Computed values

We ran MACE-MPA-0 (machine-learned potential) on gold replacing tin in TiSn₂O₄ (P4₂/mbc) (substituted fraction x = 1/8) and found that its ΔE_sub is 2.30 eV.

We ran HISS on Pt₂Mg₅Ba (1 0 0) (Immm) (t_film = 10.8 Å) (remark: doubtful) and found that its average DOS within approximately ±0.2 eV of the Fermi level is 0.354 states/eV per atom.

When AuLa₂P₂O (1 1 0) (C2/m) (t_film = 4.0 Å) is calculated with r²SCAN+D3(BJ), the E_surf is 1.08 J m⁻².

When gallium replacing cadmium (site 2 of 2) in BiCd₂AcO₆ (R3) (substituted fraction x = 1/6) is calculated with DFT (r2SCAN), the lattice parameter a is 5.778 angstrom, the c lattice constant is 15.39 angstrom, the avg. dopant–NN distance (6 neighbors) is 2.044 angstrom and the volumetric strain based on volume per atom is -2.662 %.

When a neutral Pt vacancy (site 1 of 3) in Pt5PdGe2Si (Cm) (27-atom cell) is calculated with N12, the average DOS within approximately ±0.4 eV of the Fermi level is 0.236 states/eV per atom.

We ran r²SCAN+SOC on Mo substituting for Pt in fluorite-type PtAl2 (Fm-3m) (1 in 16) and found that its ΔE_sub is 4.66 eV.

We ran hybrid DFT (HSE06) on Sc₃Se₂S (Immm) and found that its average DOS within approximately ±0.2 eV of the Fermi level is 0.398 states/eV per atom.

When the (0 1 0) facet of germanium disulfide (GeS₂) (Fdd2) (t_film = 9.4 Å) is calculated with HISS, the calculated E_g (direct) is 3.224 eV.

We ran DFT-LDA on Sn₄AgAuNi₂ (0 1 0) (C2/m) (t_film = 6.1 Å) (remark: doubtful: it includes the strain energy of another functional's geometry) and found that its E_surf is 1.28 J m⁻².

When the (100) surface of Sc3BiTe2 (I4/mmm) (8.3 Å film) is calculated with DFT (r2SCAN), the avg. NN distance r_NN is 2.894 angstrom, the film thickness (nucleus to nucleus) is 6.980 angstrom and the shortest interatomic distance d_min is 2.808 angstrom.

When Co₉WTa₂ (P-3m1) is calculated with DFT (PBEsol), the ΔE_f is -0.22 eV/atom.

When Zn₃Cu₂PtHf₃ (10-10) (P-62m) (t_film = 5.9 Å) is calculated with hybrid DFT (HSE06), the calculated band gap is 0.00 eV.

We ran DFT (r2SCAN) on W₃Ta₄ (Cm) and found that its ΔE_f is -0.08 eV/atom.

When AlCuSTe (0 1 0) (Cc) (t_film = 15.9 Å) is calculated with DFT (PBEsol), the electron affinity is 4.37 eV.

We ran hybrid DFT (HSE06) on Ga₂CuMg₆ (P-62m) and found that its average DOS within approximately ±0.4 eV of the Fermi level is 0.330 states/eV per atom.

When ordered Sn₀.₅Ge₀.₂₅Si₀.₂₅ (0 1 0) (Ama2) (12.1 Å layer with hydrogen surface passivation) is calculated with DFT (r2SCAN), the ionisation energy is 4.42 eV.